Calculated properties

We ran DFT-HSE06 on ZnGa3ON3 (P3m1) and found that its calculated minimum vertical gap between the valence and conduction bands is 2.67 eV and its calculated energy gap including spin-orbit interaction is 2.66 eV.